Compound  Space group  Functional  Elastic Debye temperature [K]
Ba3SnTe4  Pm-3m  DFT-LDA  177.2
Ti2CN4  P-3m1  DFT (PBEsol)  421.8
ZrTiAg  I4mm  rev-vdW-DF2  313.5
Pd2SSe  P-4m2  DFT-LDA  195.7
Ga3AlSeS5  Cm  PET-OMat-S (machine-learned potential)  284.1
In3AlSbAs3  Pmm2  PET-OMAD-S (machine-learned potential)  241.4
YLuVAsO8  I-4m2  DFT (PBEsol)  450.5
BeMgSe2  I-42d  DFT (PBEsol)  322.1
HgZn3SeTe3  Pmm2  DFT-LDA  209.2
CsTaOBrF3  P1  rVV10  155.7
BeZn3SSe3  P3m1  DFT (PBEsol)  319.5
MgGa2SnAs4  I-42m  DFT (PBEsol)  278.8